- Cu3K2RbSb2 (space group R-3m): r²SCAN+rVV10 nearest-neighbour Cu–Sb distance 2.51 Å, nearest-neighbour K–Sb distance 3.45 Å, nearest-neighbour Rb–K distance 3.89 Å
- Ga2Mg6N (space group Fm-3m): DFT (r2SCAN) nearest-neighbour Mg–N distance 2.11 Å, nearest-neighbour Mg–Ga distance 3.03 Å
- Ni13Fe3 (space group Amm2): DFT (r2SCAN) nearest-neighbour Fe–Ni distance 2.42 Å, minimum Ni–Ni interatomic distance 2.46 Å
- Bi7Sb3 (space group R3m): r²SCAN+rVV10 nearest-neighbour Bi–Sb distance 3.00 Å, minimum Bi–Bi interatomic distance 3.06 Å
- Ta4Sr3O12F2 (space group R-3m): DFT (r2SCAN) nearest-neighbour Ta–O distance 1.98 Å, nearest-neighbour Sr–F distance 2.31 Å
- GaAuCa4 (space group C2/c): DFT (r2SCAN) nearest-neighbour Ca–Au distance 3.03 Å, nearest-neighbour Ca–Ga distance 3.04 Å
- Zn2Ni15Y2 (space group R-3m): DFT (r2SCAN) minimum Ni–Ni interatomic distance 2.37 Å, minimum Zn–Zn interatomic distance 2.40 Å, nearest-neighbour Y–Ni distance 2.92 Å
- SnVNb2 (space group Ama2): DFT (r2SCAN) nearest-neighbour Nb–V distance 2.58 Å, minimum Nb–Nb interatomic distance 2.60 Å, nearest-neighbour V–Sn distance 2.89 Å
- Y5Ge2B8 (space group P4/mbm): DFT (r2SCAN) minimum B–B interatomic distance 1.76 Å, minimum Ge–Ge interatomic distance 2.45 Å, nearest-neighbour Y–B distance 2.64 Å
- UNi2As2 (space group P4/nmm): DFT (r2SCAN) nearest-neighbour Ni–As distance 2.33 Å, nearest-neighbour U–Ni distance 3.09 Å
- BiGeF5 (space group P1): DFT (r2SCAN) nearest-neighbour Ge–F distance 1.84 Å, nearest-neighbour Bi–F distance 2.15 Å
- Ir2NiZr (space group P4/mmm): DFT (r2SCAN) nearest-neighbour Ni–Ir distance 2.74 Å, nearest-neighbour Zr–Ir distance 2.74 Å